Relaxed structures from a DFT study of atomic H adsorbed on Si-terminated TaSi2(10-12) precovered with 9.2 Cl per nm²

They can include metastable forms and reference structures, such as a clean host or a free molecule. Learned potentials proposed many of the starting structures, and made any amorphous part.

A slab (Cl14HSi60Ta27), relaxed in rev-vdW-DF2 with the first 45 atoms held:
102
Lattice="14.3049 0 0 -4.6427 10.6756 0 0 0 22.5" pbc="T T F"
Si 10.787 1.638 6
Si 6.519 2.264 6.038
Si -0.298 5.197 6
Si 9.74 5.822 6.038
Si 2.923 8.755 6
Si -1.344 9.381 6.038
Si 13.721 0.529 6.488
Si 2.636 4.087 6.488
Si 5.857 7.646 6.488
Ta 8.317 0.564 6.88
Si 4.068 1.101 6.86
Ta 11.538 4.123 6.88
Si 7.289 4.66 6.86
Ta 0.454 7.681 6.88
Si 10.509 8.218 6.86
Ta 0.257 3.004 7.31
Ta 3.478 6.563 7.31
Ta 6.698 10.121 7.31
Ta 1.67 0.107 7.74
Ta 4.891 3.665 7.74
Ta 8.112 7.224 7.74
Si 9.069 3.049 7.759
Si -2.015 6.607 7.759
Si 1.205 10.166 7.759
Si 12.182 1.921 8.132
Si 1.098 5.48 8.132
Si 4.319 9.038 8.132
Si 6.761 2.045 8.581
Si 2.493 2.671 8.62
Si 9.981 5.604 8.581
Si 5.714 6.229 8.62
Si -1.103 9.162 8.581
Si 8.935 9.788 8.62
Si 9.695 0.936 9.069
Si -1.389 4.494 9.069
Si 1.831 8.053 9.069
Si 0.042 1.508 9.442
Si 3.263 5.067 9.442
Si 6.483 8.625 9.442
Ta 4.291 0.971 9.461
Ta 7.512 4.53 9.461
Ta 10.733 8.088 9.461
Ta 10.536 3.411 9.891
Ta -0.548 6.97 9.891
Ta 2.672 10.528 9.891
Ta 11.941 0.522 10.307
Si 5.057 3.433 10.304
Ta 0.847 4.063 10.297
Si 8.274 7.021 10.322
Ta 4.094 7.615 10.321
Si -2.787 10.572 10.338
Si 8.182 2.305 10.693
Si 11.351 5.886 10.686
Si 0.292 9.439 10.687
Si 2.713 2.446 11.098
Si 4.897 10.203 11.144
Si 1.717 6.649 11.182
Si 9.149 9.587 11.232
Si 12.799 3.083 11.336
Si 5.888 5.986 11.265
Si 5.703 1.325 11.709
Si 8.892 4.933 11.708
Si -2.235 8.509 11.736
Ta 6.731 8.558 11.935
Ta 0.353 1.414 12.011
Ta 3.481 4.891 11.999
Si -0.887 5.521 12.078
Si 10.345 2.013 12.16
Si 2.414 9.035 12.175
Ta 6.542 3.751 12.395
Ta 9.759 7.37 12.421
Ta 3.35 0.253 12.468
Ta 7.976 0.844 12.832
Ta 0.015 7.979 12.785
Si 11.919 0.381 12.943
Ta 11.11 4.497 12.87
Si 4.433 7.882 12.884
Si 1.177 5.359 13.139
Si 4.202 2.66 13.19
Si 7.376 6.349 13.253
Si -3.695 9.95 13.275
Si 1.816 2.985 13.587
Si 8.75 3.227 13.612
Si 0.99 10.305 13.727
Si -2.285 6.836 13.783
Si 5.27 9.94 13.822
Si 13.437 1.622 14.237
Cl 4.066 6.178 14.182
H -1.209 8.079 14.165
Cl 9.38 8.666 14.64
Cl 5.566 3.257 14.825
Cl 12.651 3.59 14.79
Cl 1.026 6.769 14.869
Cl -2.198 10.383 14.893
Cl 9.708 4.495 15.077
Cl 8.353 1.613 15.269
Cl 7.092 6.385 15.34
Cl 1.893 3.206 15.702
Cl 1.083 10.304 15.825
Cl -2.367 6.73 15.918
Cl 5.573 9.533 15.851
Cl 13.605 0.897 16.166

A slab (Cl14HSi60Ta27), relaxed in rev-vdW-DF2 with the first 45 atoms held:
102
Lattice="14.3049 0 0 -4.6427 10.6756 0 0 0 22.5" pbc="T T F"
Si 10.787 1.638 6
Si 6.519 2.264 6.038
Si -0.298 5.197 6
Si 9.74 5.822 6.038
Si 2.923 8.755 6
Si -1.344 9.381 6.038
Si 13.721 0.529 6.488
Si 2.636 4.087 6.488
Si 5.857 7.646 6.488
Ta 8.317 0.564 6.88
Si 4.068 1.101 6.86
Ta 11.538 4.123 6.88
Si 7.289 4.66 6.86
Ta 0.454 7.681 6.88
Si 10.509 8.218 6.86
Ta 0.257 3.004 7.31
Ta 3.478 6.563 7.31
Ta 6.698 10.121 7.31
Ta 1.67 0.107 7.74
Ta 4.891 3.665 7.74
Ta 8.112 7.224 7.74
Si 9.069 3.049 7.759
Si -2.015 6.607 7.759
Si 1.205 10.166 7.759
Si 12.182 1.921 8.132
Si 1.098 5.48 8.132
Si 4.319 9.038 8.132
Si 6.761 2.045 8.581
Si 2.493 2.671 8.62
Si 9.981 5.604 8.581
Si 5.714 6.229 8.62
Si -1.103 9.162 8.581
Si 8.935 9.788 8.62
Si 9.695 0.936 9.069
Si -1.389 4.494 9.069
Si 1.831 8.053 9.069
Si 0.042 1.508 9.442
Si 3.263 5.067 9.442
Si 6.483 8.625 9.442
Ta 4.291 0.971 9.461
Ta 7.512 4.53 9.461
Ta 10.733 8.088 9.461
Ta 10.536 3.411 9.891
Ta -0.548 6.97 9.891
Ta 2.672 10.528 9.891
Ta 11.94 0.506 10.29
Si 5.039 3.471 10.316
Ta 0.868 4.05 10.316
Si 8.308 7.019 10.347
Ta 4.077 7.631 10.304
Si -2.807 10.556 10.312
Si 8.134 2.322 10.676
Si 11.403 5.876 10.7
Si 0.318 9.42 10.691
Si 9.151 9.55 11.132
Si 12.786 3.083 11.207
Si 5.921 6.033 11.236
Si 1.667 6.647 11.151
Si 2.666 2.422 11.267
Si 4.939 10.183 11.333
Si -2.163 8.448 11.644
Si 5.673 1.384 11.663
Si 8.87 4.953 11.774
Ta 3.491 5.003 11.941
Ta 0.269 1.328 11.988
Si 10.234 1.899 12.034
Ta 6.798 8.529 12.027
Si 2.458 9.112 12.14
Si -0.787 5.525 12.208
Ta 3.337 0.191 12.417
Ta 6.52 3.805 12.392
Ta 9.851 7.347 12.489
Ta 7.875 0.927 12.84
Ta 11.147 4.411 12.791
Si 1.192 4.271 12.864
Ta 0.093 8.009 12.859
Si 4.019 7.479 12.953
Si 12.244 1.693 13.152
Si -3.697 9.779 13.21
Si 4.138 2.786 13.256
Si 7.402 6.383 13.263
Si 8.851 3.212 13.621
Si 0.925 10.449 13.641
Si 8.213 10.123 13.69
Si 1.962 6.345 13.806
Si -2.222 6.743 13.82
H -1.274 8.006 14.136
Cl 0.812 2.598 14.187
Si 5.553 8.702 14.246
Cl 6.186 5.064 14.62
Cl 12.09 3.211 14.846
Cl -2.291 10.397 14.841
Cl 4.673 10.635 14.806
Cl 8.949 6.711 14.86
Cl 6.494 1.229 15.032
Cl 3.791 2.896 15.335
Cl 0.862 8.923 15.251
Cl 8.925 3.432 15.716
Cl 2.222 5.951 15.849
Cl 8.365 10.251 15.803
Cl -2.17 6.374 15.906
Cl 5.746 7.97 16.172

A slab (Cl14HSi60Ta27), relaxed in rev-vdW-DF2 with the first 45 atoms held:
102
Lattice="14.3049 0 0 -4.6427 10.6756 0 0 0 22.5" pbc="T T F"
Si 10.787 1.638 6
Si 6.519 2.264 6.038
Si -0.298 5.197 6
Si 9.74 5.822 6.038
Si 2.923 8.755 6
Si -1.344 9.381 6.038
Si 13.721 0.529 6.488
Si 2.636 4.087 6.488
Si 5.857 7.646 6.488
Ta 8.317 0.564 6.88
Si 4.068 1.101 6.86
Ta 11.538 4.123 6.88
Si 7.289 4.66 6.86
Ta 0.454 7.681 6.88
Si 10.509 8.218 6.86
Ta 0.257 3.004 7.31
Ta 3.478 6.563 7.31
Ta 6.698 10.121 7.31
Ta 1.67 0.107 7.74
Ta 4.891 3.665 7.74
Ta 8.112 7.224 7.74
Si 9.069 3.049 7.759
Si -2.015 6.607 7.759
Si 1.205 10.166 7.759
Si 12.182 1.921 8.132
Si 1.098 5.48 8.132
Si 4.319 9.038 8.132
Si 6.761 2.045 8.581
Si 2.493 2.671 8.62
Si 9.981 5.604 8.581
Si 5.714 6.229 8.62
Si -1.103 9.162 8.581
Si 8.935 9.788 8.62
Si 9.695 0.936 9.069
Si -1.389 4.494 9.069
Si 1.831 8.053 9.069
Si 0.042 1.508 9.442
Si 3.263 5.067 9.442
Si 6.483 8.625 9.442
Ta 4.291 0.971 9.461
Ta 7.512 4.53 9.461
Ta 10.733 8.088 9.461
Ta 10.536 3.411 9.891
Ta -0.548 6.97 9.891
Ta 2.672 10.528 9.891
Ta 11.942 0.512 10.308
Si 5.056 3.44 10.305
Ta 0.855 4.066 10.293
Si 8.266 7.016 10.321
Ta 4.088 7.602 10.307
Si -2.784 10.57 10.339
Si 8.185 2.308 10.684
Si 11.36 5.878 10.675
Si 0.308 9.436 10.685
Si 2.703 2.433 11.119
Si 4.909 10.204 11.129
Si 1.7 6.642 11.205
Si 9.148 9.591 11.244
Si 12.805 3.058 11.324
Si 5.912 5.995 11.298
Si 5.709 1.339 11.691
Si 8.905 4.914 11.678
Si -2.208 8.498 11.762
Ta 0.361 1.402 12.027
Ta 3.497 4.889 11.984
Si -0.845 5.455 12.031
Ta 6.707 8.543 11.985
Si 10.342 1.997 12.151
Si 2.439 9.061 12.167
Ta 6.541 3.745 12.405
Ta 9.771 7.345 12.376
Ta 3.39 0.22 12.455
Ta 7.984 0.867 12.82
Ta 11.115 4.472 12.843
Ta 0.067 7.986 12.793
Si 11.905 0.369 12.948
Si 4.376 7.842 12.858
Si 4.148 2.653 13.187
Si 1.168 5.274 13.158
Si 7.43 6.35 13.314
Si -3.665 9.928 13.261
Si 8.761 3.247 13.614
Si -2.232 6.76 13.636
Si 1.764 3.021 13.678
H 7.064 8.04 13.684
Si 1.058 10.308 13.705
Si 5.204 9.915 13.795
Cl 4.078 6.16 14.182
Si 13.444 1.569 14.252
Cl 9.482 8.593 14.63
Cl 5.556 3.218 14.808
Cl 12.638 3.539 14.79
Cl 1.045 6.864 14.849
Cl -2.083 10.256 14.846
Cl 9.757 4.533 15.063
Cl 8.39 1.652 15.26
Cl 7.124 6.249 15.409
Cl -2.145 6.924 15.737
Cl 1.937 3.121 15.792
Cl 5.493 9.467 15.819
Cl 1.158 10.223 15.802
Cl 13.618 0.834 16.176

A slab (Cl14HSi60Ta27), relaxed in rev-vdW-DF2 with the first 45 atoms held:
102
Lattice="14.3049 0 0 -4.6427 10.6756 0 0 0 22.5" pbc="T T F"
Si 10.787 1.638 6
Si 6.519 2.264 6.038
Si -0.298 5.197 6
Si 9.74 5.822 6.038
Si 2.923 8.755 6
Si -1.344 9.381 6.038
Si 13.721 0.529 6.488
Si 2.636 4.087 6.488
Si 5.857 7.646 6.488
Ta 8.317 0.564 6.88
Si 4.068 1.101 6.86
Ta 11.538 4.123 6.88
Si 7.289 4.66 6.86
Ta 0.454 7.681 6.88
Si 10.509 8.218 6.86
Ta 0.257 3.004 7.31
Ta 3.478 6.563 7.31
Ta 6.698 10.121 7.31
Ta 1.67 0.107 7.74
Ta 4.891 3.665 7.74
Ta 8.112 7.224 7.74
Si 9.069 3.049 7.759
Si -2.015 6.607 7.759
Si 1.205 10.166 7.759
Si 12.182 1.921 8.132
Si 1.098 5.48 8.132
Si 4.319 9.038 8.132
Si 6.761 2.045 8.581
Si 2.493 2.671 8.62
Si 9.981 5.604 8.581
Si 5.714 6.229 8.62
Si -1.103 9.162 8.581
Si 8.935 9.788 8.62
Si 9.695 0.936 9.069
Si -1.389 4.494 9.069
Si 1.831 8.053 9.069
Si 0.042 1.508 9.442
Si 3.263 5.067 9.442
Si 6.483 8.625 9.442
Ta 4.291 0.971 9.461
Ta 7.512 4.53 9.461
Ta 10.733 8.088 9.461
Ta 10.536 3.411 9.891
Ta -0.548 6.97 9.891
Ta 2.672 10.528 9.891
Ta 11.939 0.489 10.316
Si 5.097 3.454 10.335
Ta 0.863 4.06 10.325
Si 8.272 6.995 10.305
Ta 4.076 7.626 10.299
Si -2.818 10.581 10.312
Si 8.175 2.318 10.688
Si 11.403 5.864 10.69
Si 0.256 9.436 10.692
Si 12.759 3.089 11.148
Si 5.923 5.992 11.122
Si 2.787 2.516 11.166
Si 4.92 10.198 11.203
Si 1.718 6.618 11.341
Si 9.108 9.549 11.26
Si 8.936 4.893 11.699
Si -2.171 8.493 11.672
Si 5.64 1.38 11.787
Ta 0.311 1.453 11.935
Ta 3.584 4.966 12.039
Ta 6.706 8.446 11.982
Si 2.365 9.016 12.029
Si -0.747 5.567 12.141
Si 10.325 1.93 12.15
Ta 3.249 0.281 12.416
Ta 9.767 7.312 12.395
Ta 6.616 3.776 12.457
Ta 7.93 0.862 12.791
Ta 11.21 4.419 12.826
Si 12.328 0.725 12.869
Ta 0.019 8.031 12.86
H 1.802 1.545 12.983
Si 0.785 3.934 12.972
Si 7.375 6.223 13.182
Si 4.376 8.831 13.156
Si 4.226 2.841 13.308
Si -3.719 9.815 13.264
Si -2.326 6.826 13.618
Si 0.969 10.32 13.627
Si 8.935 3.174 13.691
Si 4.986 6.598 13.69
Si 13.077 2.8 13.832
Cl 7.276 9.719 14.179
Si 2.337 5.137 14.257
Cl 3.191 1.487 14.771
Cl 8.781 6.785 14.805
Cl 1.507 7.098 14.806
Cl 4.272 10.443 14.844
Cl 5.839 3.21 14.871
Cl -1.373 8.178 15.061
Cl 11.653 5.261 15.253
Cl -4.021 10.032 15.335
Cl 1.13 10.467 15.726
Cl 9.071 3.124 15.788
Cl 5.18 6.693 15.801
Cl -0.92 2.422 15.866
Cl 2.532 4.426 16.189

A slab (Cl14HSi60Ta27), relaxed in rev-vdW-DF2 with the first 45 atoms held:
102
Lattice="14.3049 0 0 -4.6427 10.6756 0 0 0 22.5" pbc="T T F"
Si 10.787 1.638 6
Si 6.519 2.264 6.038
Si -0.298 5.197 6
Si 9.74 5.822 6.038
Si 2.923 8.755 6
Si -1.344 9.381 6.038
Si 13.721 0.529 6.488
Si 2.636 4.087 6.488
Si 5.857 7.646 6.488
Ta 8.317 0.564 6.88
Si 4.068 1.101 6.86
Ta 11.538 4.123 6.88
Si 7.289 4.66 6.86
Ta 0.454 7.681 6.88
Si 10.509 8.218 6.86
Ta 0.257 3.004 7.31
Ta 3.478 6.563 7.31
Ta 6.698 10.121 7.31
Ta 1.67 0.107 7.74
Ta 4.891 3.665 7.74
Ta 8.112 7.224 7.74
Si 9.069 3.049 7.759
Si -2.015 6.607 7.759
Si 1.205 10.166 7.759
Si 12.182 1.921 8.132
Si 1.098 5.48 8.132
Si 4.319 9.038 8.132
Si 6.761 2.045 8.581
Si 2.493 2.671 8.62
Si 9.981 5.604 8.581
Si 5.714 6.229 8.62
Si -1.103 9.162 8.581
Si 8.935 9.788 8.62
Si 9.695 0.936 9.069
Si -1.389 4.494 9.069
Si 1.831 8.053 9.069
Si 0.042 1.508 9.442
Si 3.263 5.067 9.442
Si 6.483 8.625 9.442
Ta 4.291 0.971 9.461
Ta 7.512 4.53 9.461
Ta 10.733 8.088 9.461
Ta 10.536 3.411 9.891
Ta -0.548 6.97 9.891
Ta 2.672 10.528 9.891
Ta 11.942 0.512 10.308
Si 5.056 3.44 10.306
Ta 0.855 4.067 10.294
Si 8.266 7.017 10.321
Ta 4.088 7.603 10.307
Si -2.784 10.57 10.338
Si 8.185 2.307 10.685
Si 11.359 5.878 10.675
Si 0.307 9.436 10.684
Si 2.703 2.434 11.119
Si 4.909 10.202 11.129
Si 1.7 6.642 11.206
Si 9.149 9.591 11.244
Si 12.806 3.058 11.324
Si 5.91 5.995 11.298
Si 5.709 1.34 11.69
Si 8.904 4.913 11.68
Si -2.209 8.498 11.763
Ta 0.361 1.402 12.028
Ta 3.496 4.89 11.984
Si -0.845 5.454 12.03
Ta 6.708 8.543 11.986
Si 10.343 1.998 12.152
Si 2.438 9.061 12.166
Ta 6.54 3.744 12.405
Ta 9.77 7.345 12.377
Ta 3.39 0.221 12.455
Ta 7.984 0.866 12.821
Ta 11.115 4.471 12.843
Ta 0.066 7.986 12.794
Si 11.907 0.372 12.948
Si 4.375 7.843 12.859
Si 4.146 2.654 13.188
Si 1.166 5.274 13.158
Si 7.429 6.352 13.313
Si -3.665 9.927 13.261
Si 8.76 3.244 13.615
Si -2.232 6.759 13.636
Si 1.762 3.023 13.681
H 7.061 8.043 13.689
Si 1.057 10.309 13.704
Si 5.208 9.916 13.798
Cl 4.073 6.159 14.183
Si 13.446 1.571 14.254
Cl 9.483 8.592 14.632
Cl 5.555 3.219 14.808
Cl 12.638 3.54 14.791
Cl -2.083 10.254 14.845
Cl 1.041 6.868 14.85
Cl 9.759 4.527 15.064
Cl 8.388 1.647 15.262
Cl 7.124 6.243 15.407
Cl -2.147 6.92 15.739
Cl 1.939 3.118 15.795
Cl 5.496 9.466 15.822
Cl 1.15 10.229 15.802
Cl 13.614 0.832 16.176

A slab (Cl14Si60Ta27), relaxed in rev-vdW-DF2 with the first 45 atoms held:
101
Lattice="14.3049 0 0 -4.6427 10.6756 0 0 0 22.5" pbc="T T F"
Si 10.787 1.638 6
Si 6.519 2.264 6.038
Si -0.298 5.197 6
Si 9.74 5.822 6.038
Si 2.923 8.755 6
Si -1.344 9.381 6.038
Si 13.721 0.529 6.488
Si 2.636 4.087 6.488
Si 5.857 7.646 6.488
Ta 8.317 0.564 6.88
Si 4.068 1.101 6.86
Ta 11.538 4.123 6.88
Si 7.289 4.66 6.86
Ta 0.454 7.681 6.88
Si 10.509 8.218 6.86
Ta 0.257 3.004 7.31
Ta 3.478 6.563 7.31
Ta 6.698 10.121 7.31
Ta 1.67 0.107 7.74
Ta 4.891 3.665 7.74
Ta 8.112 7.224 7.74
Si 9.069 3.049 7.759
Si -2.015 6.607 7.759
Si 1.205 10.166 7.759
Si 12.182 1.921 8.132
Si 1.098 5.48 8.132
Si 4.319 9.038 8.132
Si 6.761 2.045 8.581
Si 2.493 2.671 8.62
Si 9.981 5.604 8.581
Si 5.714 6.229 8.62
Si -1.103 9.162 8.581
Si 8.935 9.788 8.62
Si 9.695 0.936 9.069
Si -1.389 4.494 9.069
Si 1.831 8.053 9.069
Si 0.042 1.508 9.442
Si 3.263 5.067 9.442
Si 6.483 8.625 9.442
Ta 4.291 0.971 9.461
Ta 7.512 4.53 9.461
Ta 10.733 8.088 9.461
Ta 10.536 3.411 9.891
Ta -0.548 6.97 9.891
Ta 2.672 10.528 9.891
Ta 11.938 0.508 10.296
Si 5.045 3.463 10.312
Ta 0.868 4.052 10.321
Si 8.303 7.014 10.338
Ta 4.079 7.632 10.302
Si -2.81 10.555 10.305
Si 8.129 2.321 10.68
Si 11.396 5.877 10.688
Si 0.32 9.427 10.685
Si 1.68 6.649 11.146
Si 9.146 9.553 11.12
Si 12.784 3.09 11.207
Si 5.928 6.036 11.235
Si 2.667 2.427 11.263
Si 4.939 10.183 11.334
Si 5.671 1.374 11.695
Si -2.152 8.455 11.695
Si 8.865 4.946 11.768
Ta 3.511 5.002 11.935
Ta 0.267 1.334 11.984
Si 10.229 1.905 12.033
Ta 6.803 8.529 12.025
Si 2.483 9.114 12.148
Si -0.759 5.488 12.177
Ta 3.324 0.196 12.395
Ta 6.523 3.805 12.388
Ta 9.833 7.338 12.456
Ta 11.146 4.428 12.796
Ta 0.125 7.985 12.822
Ta 7.885 0.922 12.853
Si 1.225 4.294 12.882
Si 4.057 7.488 12.943
Si 12.243 1.724 13.156
Si -3.705 9.78 13.187
Si 4.153 2.792 13.251
Si 7.409 6.382 13.262
Si 8.834 3.213 13.639
Si 0.899 10.372 13.614
Si -2.154 6.747 13.697
Si 8.213 10.145 13.672
Si 2.021 6.375 13.808
Cl 0.829 2.605 14.185
Si 5.577 8.719 14.247
Cl 6.201 5.077 14.625
Cl 9.394 0.003 14.798
Cl 8.993 6.689 14.842
Cl -2.296 10.359 14.807
Cl 12.103 3.302 14.859
Cl 6.495 1.018 15.066
Cl 3.851 2.846 15.336
Cl 0.54 8.787 15.257
Cl 8.904 3.394 15.74
Cl 2.321 5.978 15.842
Cl -2.058 6.671 15.795
Cl 8.385 10.25 15.786
Cl 5.752 7.984 16.172
